r²SCAN+rVV10 gives RbPbYCl6 (space group P-31c) an Y-site Vzz of 0.21 ×10²¹ V/m², an Y-site field-gradient asymmetry parameter of 0.00, a Cl-site Vzz of -4.25 ×10²¹ V/m², a Cl-site field-gradient asymmetry parameter of 0.60, an absolute value of eQV_zz/h at the chlorine nucleus of 8.39 MHz and a highest zero-field quadrupole resonance frequency of the Cl nuclei of 4.44 MHz.
r²SCAN+rVV10 gives K3Ce3PuSe8 (space group R-3m) an avg. Bader vol. (K) of 22.1 Å^3, an avg. Bader vol. (Ce) of 20.9 Å^3, an avg. Bader vol. (Pu) of 21.1 Å^3 and an avg. Bader vol. (Se) of 40.6 Å^3.
HSE06 hybrid DFT gives CsRb2Hg2Br7 (space group I4/mmm) a calculated band gap of 0.78 eV.
r2SCAN meta-GGA gives GdScO3 (space group R-3c) a net magnetic moment μ of 0.00 μ_B/atom.
r2SCAN meta-GGA predicts that Sc5MgCo4 (space group P4/mmm) has an unscreened Drude ħω_p of 3.80 eV, a smallest principal Drude plasma energy ħω_p of 3.27 eV, a lowest plasmon frequency of 13.23 eV, a solar absorptance of an opaque sample of 48 %, a visible transmittance T_vis at a film thickness of 10 nm of 27 % and a width of the energy range where the principal components of Re ε differ in sign of 0.00 eV.
r2SCAN meta-GGA gives NbVB4 (space group Immm) a L* of 83, an a* value of 1, a yellowness (b*) of 17 and a C* (CIELAB color) of 17.
r2SCAN meta-GGA predicts that cubic perovskite KMgH3 has a bulk modulus B0 of 38 GPa.
r2SCAN meta-GGA gives MnRhAs6 (space group C2/m) a calculated band gap of 0.00 eV.
r2SCAN meta-GGA gives Ca6Al2O (space group C2/m) a density of 2.14 g/cm³.
r²SCAN+U gives Rb2Cr3MoF12 (space group C2/m) a net magnetic moment μ of 0.44 μ_B/atom.
r2SCAN meta-GGA predicts that Mg6Bi2PN (space group Fm-3m) has a Mg-site Vzz of -3.63 ×10²¹ V/m², a Mg-site field-gradient asymmetry parameter of 0.00, an absolute value of eQV_zz/h at the magnesium nucleus of 17.5 MHz, a highest zero-field quadrupole resonance frequency of the Mg nuclei of 5.24 MHz, a Bi-site Vzz of 0.00 ×10²¹ V/m² and a P-site Vzz of 0.00 ×10²¹ V/m².
r2SCAN meta-GGA gives Hf2CP (space group P63/mmc) an abs. cross section per particle volume (small sphere in water, 400–700 nm) of 12 μm²/μm³ and an abs. cross section per particle volume (small sphere in water, 700–1350 nm) of 8.4 μm²/μm³.
r2SCAN meta-GGA predicts that HfAu6Zn6 (space group P6/mmm) has an elastic constant C11 of 168 GPa, an elastic constant C12 of 80.0 GPa, an elastic constant C13 of 89.4 GPa, an elastic constant C33 of 236 GPa and an elastic constant C44 of 26.8 GPa.
r²SCAN+rVV10 gives C6H7Br2NO (space group P21/c) a 2p-projected electron count per N site in the occupied bands of 3.5, a band center ε_2p − E_VBM of occupied N states of -3.31 eV, a 4p-projected electron count per Br site in the occupied bands of 5.0 and a band center ε_4p − E_VBM of occupied Br states of -1.77 eV.
r²SCAN+rVV10 predicts that LiPbMgCl5 (space group C2/c) has a Mg-site Vzz of -0.67 ×10²¹ V/m², a Mg-site field-gradient asymmetry parameter of 0.82, an absolute value of eQV_zz/h at the magnesium nucleus of 3.20 MHz and a highest zero-field quadrupole resonance frequency of the Mg nuclei of 0.872 MHz.
r2SCAN meta-GGA gives ScTiAg (space group Cmcm) a shortest Sc–Ag distance of 2.90 Å and a closest Ti–Ti contact distance of 2.93 Å.
r2SCAN meta-GGA predicts that Rb2Pu3MoO12 (space group C2) has an average volume per atom of 18.0 Å^3/atom.
r2SCAN meta-GGA gives RbLuP2S6 (space group P-1) a 3p-projected electron count per S site in the occupied bands of 4.6 and a band center ε_3p − E_VBM of occupied S states of -2.07 eV.
r²SCAN + spin-orbit coupling gives CeAgCl5 (space group C2/c) a hole-band spin splitting of 0.00 meV, a valence-band spin-splitting coefficient α of 0.00 eV Å, a conduction-band spin splitting of 0.00 meV and a CB spin-splitting coefficient α of 0.00 eV Å.
r²SCAN+rVV10 predicts that Ba6As2SeS (space group P21/c) has an avg. Bader vol. (Ba) of 34.4 Å^3, an avg. Bader vol. (As) of 50.5 Å^3, an avg. Bader vol. (Se) of 40.2 Å^3 and an avg. Bader vol. (S) of 35.0 Å^3.
r2SCAN meta-GGA gives Sc3ZrZn8 (space group P3m1) a ρλ along the worst axis of 17.8 ×10⁻¹⁶ Ω m² and a degree of transport spin polarisation of -27 %.
HSE06 hybrid DFT gives CrPaTaO6 (space group C2/c) a calculated minimum vertical gap between the valence and conduction bands of 3.31 eV and a bandgap calculated with spin–orbit coupling (SOC) of 3.13 eV.
r2SCAN meta-GGA predicts that SrAg2GaSn (space group Imm2) has an average Bader charge of Sr of 1.41 e, an average Bader charge of Ag of -0.48 e, an average Bader charge of Ga of -0.27 e and an average Bader charge of Sn of -0.18 e.
r²SCAN+U gives Sr3CoMn2O9 (space group C2/m) a density of 5.62 g/cm³.